{"formula": "Ag2Br2Cl3Cs3", "sg": "I4/mmm, No. 139", "xc": "PBEsol", "cell volume per atom [A^3/atom]": 35.3}
{"formula": "Sn2Te5 (tin telluride)", "sg": "C2/m, No. 12", "case": "(100) surface, d_slab = 5.8 Å", "xc": "LDA", "E_vac − E_VBM [eV]": 4.74}
{"formula": "As2Mn2S3Se5", "sg": "P1, No. 1", "xc": "HSE06", "maximum local spin moment [μ_B]": 3.466}
{"formula": "Ca2MgS3 (calcium magnesium sulfide)", "sg": "Immm, No. 71", "case": "(001) surface, d_slab = 11.6 Å", "xc": "WC", "calculated minimum vertical band gap [eV]": 2.430}
{"formula": "VCr2Mn3", "sg": "P4/mmm", "xc": "PBEsol", "near-Fermi-level density of states (DOS, window half-width ≈ 0.2 eV) [states/eV per atom]": 1.327, "Voigt–Reuss–Hill shear modulus [GPa]": 120.0, "E_Hill [GPa]": 315.7, "C11 [GPa]": 463.8, "C12 [GPa]": 196.1, "C13 [GPa]": 194.4}
{"formula": "EuPt2Si2 (europium platinum silicide)", "sg": "C2/m, No. 12", "case": "Sb at the Si position (Sb_Si), site fraction 1/12", "xc": "PBEsol", "near-Fermi-level density of states (DOS, window half-width ≈ 0.4 eV) [states/eV per atom]": 1.490, "spin polarization near EF [%]": 0.66, "total spin moment ms of the cell [μ_B]": 0.138, "maximum local spin moment [μ_B]": 6.667}
{"formula": "Zr3Pd2Al intermetallic", "sg": "P4/mmm, No. 123", "xc": "HSE06", "near-Fermi-level density of states (DOS, window half-width ≈ 0.4 eV) [states/eV per atom]": 0.724}
{"formula": "Al4AsP2Sb", "sg": "P3m1, No. 156", "case": "neutral As antisite on the Sb site (As_Sb), 72-atom supercell", "xc": "r²SCAN", "average nearest-neighbor outward relaxation at the defect site [angstrom]": -0.141, "largest displacement of a host atom [angstrom]": 0.141}
{"formula": "ordered In0.625Ga0.375P", "sg": "R3m, No. 160", "xc": "HSE06", "a [angstrom]": 4.057, "lattice parameter c [angstrom]": 79.78}
{"formula": "CoIS", "sg": "C2/m, No. 12", "case": "ultrathin sheet, layer count 1", "xc": "GW (G₀W₀@PBEsol)", "calculated VBM–CBM gap [eV]": 1.35}
{"formula": "ordered Mg0.5Hg0.5Se (100)", "sg": "Pna2_1, No. 33", "case": "d_slab = 11.1 Å", "xc": "HSE06", "electron affinity [eV]": 4.18}
{"formula": "Ru2Al3 intermetallic", "sg": "I4/mmm, No. 139", "case": "(110) surface, d_slab = 6.5 Å", "xc": "r²SCAN", "surface energy per unit area [J m-2]": 2.21}
{"formula": "Hf2Pd2Au intermetallic", "sg": "Cmcm, No. 63", "case": "(001) surface, d_slab = 9.7 Å", "xc": "HSE03", "remark": "doubtful: it includes the strain energy of another functional's geometry", "surface energy per unit area [J m-2]": 1.60}
{"formula": "BSSe", "sg": "P-1, No. 2", "case": "As at the Se position (As_Se), site fraction 1/12", "xc": "HSE06+D3(BJ)", "substitutional energy [eV]": 1.16}
{"formula": "Ag5Cu2", "sg": "I4/mmm", "case": "(110) surface, 10.0 Å film", "xc": "EAM (force field)", "surface energy per unit area [J m-2]": 1.10}
{"formula": "Na2InRhO4", "sg": "P2/m", "case": "Cd substituting for In, 1 in 4", "xc": "r²SCAN", "total spin moment ms of the cell [μ_B]": 1, "maximum local spin moment [μ_B]": 0.157}